Simulation summary

1. adsorbed TMA on clean aluminum (111), coverage 0.91 × 10¹⁴ cm⁻², molecular state: r²SCAN+rVV10 (remark: this method missed its lab check) binding energy relative to ½ Al2Me6(g) (negative = more stable than the free dimer) -0.12 eV
2. AlMe3 adsorbed on fluorinated α-Al2O3(0001), with 15.3 bridging F per nm², coverage 0.73 per nm², intact: r²SCAN+rVV10 (remark: not checked against measurements) binding energy relative to ½ Al2Me6(g) (negative = more stable than the free dimer) 0.16 eV
3. atomic B on the Al/Sc-terminated Al3Sc(111) surface, 1.1 B atoms/nm², most stable site: r²SCAN+rVV10 on rescaled rev-vdW-DF2 geometries (remark: the same calculation in rev-vdW-DF2 missed its lab check on pure metals) reaction energy ΔE of BH3(g) → B(ads) + 3/2 H2(g) (ΔE < 0 exothermic) -0.44 eV
4. AlMe3 adsorbed on hydroxylated anatase TiO2(001), with 4.7 terminal OH per nm², coverage 0.78 × 10¹⁴ cm⁻², molecular state: r²SCAN+rVV10 (remark: not checked against measurements; the real surface's reconstruction is left out; at best metastable, as a reacted form is lower in r2SCAN+rVV10) binding energy relative to ½ Al2Me6(g) (negative = more stable than the free dimer) -0.81 eV
5. one Ar atom on free-standing monolayer 1H-MoS2 with one Mo vacancy: HSE06-D3(BJ) on r²SCAN+rVV10 geometries (remark: r2SCAN+rVV10 missed its lab check on the few such cases measured) physical adsorption energy (negative = energetically favorable) -0.126 eV
6. one H2 molecule on free-standing pristine monolayer 1H-TaS2: rev-vdW-DF2 (remark: r2SCAN+rVV10 missed its lab check on the few such cases measured; the molecule can also react with the sheet) physical adsorption energy (negative = energetically favorable) -0.050 eV
7. single H2O molecule on freestanding graphene with a pore formed by removing one six-carbon ring and substituting O for the 6 edge atoms: r²SCAN+rVV10 (remark: r2SCAN+rVV10 missed its lab check on the few such cases measured) physical adsorption energy (negative = energetically favorable) -0.320 eV, penetration barrier relative to the physisorption minimum 0.231 eV
8. AlMe2Cl adsorbed on hydroxylated rutile SnO2(110), with 4.7 terminal OH and 4.7 bridging OH per nm², coverage 0.78 × 10¹⁴ cm⁻², molecular state: RPBE-D3//r²SCAN+rVV10 (remark: not checked against measurements; depends on the slab's thickness; at best metastable, as a reacted form is lower in r2SCAN+rVV10; a bond of the surface opens) adsorption energy referenced to half a gas-phase [AlMe2Cl]2 molecule -0.90 eV